First-principles data

crystal & symmetry & case & functional & remark & result \\
\hline
GdVO3 & Pnma & - & r2SCAN+U & - & rms displacement at 298 K (O, a) 0.073 Å; rms displacement at 298 K (O, b) 0.074 Å; rms displacement at 298 K (O, c) 0.073 Å \\
BaZrN2 & P4/nmm & n-type carriers & r2SCAN+SOC & - & Seebeck coefficient at 300 K (doping 1e+18 per cm³) -458 μV/K; Seebeck coefficient at 300 K (doping 1e+19 per cm³) -260 μV/K; Seebeck coefficient at 300 K (doping 1e+20 per cm³) -76 μV/K \\
double perovskite Ba2ScTaO6 & - & - & r2SCAN meta-GGA & - & volume 14 Å³ per atom \\
CaGeSeO6 & P-31c & at a temperature of 600 K & r2SCAN meta-GGA & - & frequency below which heat is carried (50%) 97 cm-1; frequency below which heat is carried (90%) 237 cm-1 \\
BaAgAs & P-6m2 & - & r2SCAN+rVV10 and r2SCAN & - & elastic constant (C11) 118 GPa; elastic constant (C12) 39.0 GPa; elastic constant (C13) 26.9 GPa; elastic constant (C33) 75.0 GPa; elastic constant (C44) 28.4 GPa \\
ZnGeN2 & I-42d & - & r2SCAN meta-GGA & - & electron Frohlich coupling 0.442; electron polaron binding 38 meV; electron polaron mass 0.21 m_e; hole Frohlich coupling 0.954; hole polaron binding 82 meV; mean longitudinal polar phonon 85 meV \\
melilite-type strontium zinc silicate & - & p-type carriers & r2SCAN+SOC & - & Seebeck coefficient at 600 K (doping 1e+18 per cm³) 694 μV/K; Seebeck coefficient at 600 K (doping 1e+19 per cm³) 495 μV/K; Seebeck coefficient at 600 K (doping 1e+20 per cm³) 299 μV/K; Seebeck coefficient at 600 K (doping 1e+21 per cm³) 119 μV/K \\
lithium barium orthosilicate & P6_3cm & at a temperature of 300 K & r2SCAN meta-GGA & - & lattice thermal conductivity within one 100 nm grain (a) 1.2 W/(m K); lattice thermal conductivity within one 100 nm grain (b) 1.2 W/(m K); lattice thermal conductivity within one 100 nm grain (c) 0.94 W/(m K) \\
CsTbS2 & R-3m & - & r2SCAN+rVV10 & 4f levels left out & energy above hull 0.0 meV/atom; density 5.13 g/cm³ \\
CuMn2(PO4)2 & P-1 & - & r2SCAN+U & - & volume 12 Å³ per atom \\
ZnSb2 & P21/c & - & r2SCAN+SOC & The undoped crystal's own electrons and holes change the coefficient by 10 μV/K or more up to 10¹⁸ per cm³ at 600 K and up to 10¹⁹ at 900 K, and the second set's often at heavier doping and lower temperature too. Those values hang on the gap, and on giving electrons and holes the same relaxation time. r2SCAN usually makes a gap too narrow. HSE06 gives these bands a gap of 0.80 eV & undoped conductivity over relaxation time (300 K) 7.6e-05 ×10¹⁸ per Ω m s; undoped conductivity over relaxation time (600 K) 0.040 ×10¹⁸ per Ω m s; undoped conductivity over relaxation time (900 K) 0.41 ×10¹⁸ per Ω m s \\
Sm2Bi2Ti3O12 & I4/mmm & - & r2SCAN meta-GGA & has imaginary modes & most imaginary phonon frequency -263 cm-1; highest phonon frequency 931 cm-1 \\
HoNiSb & F-43m & - & HSE06 hybrid DFT & - & undoped Seebeck coefficient with scattering by density of states (300 K) 642 μV/K; undoped Seebeck coefficient with scattering by density of states (600 K) 329 μV/K; undoped Seebeck coefficient with scattering by density of states (900 K) 219 μV/K \\
Ba2Cu2NiF12 & P-1 & - & r2SCAN+U & - & highest phonon frequency 568 cm-1; highest longitudinal phonon frequency at gamma 556 cm-1; mean phonon frequency 262 cm-1; Debye temperature of the mean phonon frequency 503 K; widest phonon gap 33 cm-1; zero point energy 48.8 meV/atom \\
TbMgNi & Cmcm & - & r2SCAN meta-GGA & - & rms displacement along one axis at 298 K (Tb) 0.093 Å; rms displacement along one axis at 298 K (Mg) 0.122 Å; rms displacement along one axis at 298 K (Ni) 0.106 Å \\
rhombohedral CsGeCl3 & R3m & - & r2SCAN and r2SCAN+rVV10 & - & electronic permittivity 3.91; ionic permittivity 7.10; refractive index 1.98; birefringence 0.049; reflectance below the gap 0.108; electronic polarisability 18.1 Å³ per formula unit \\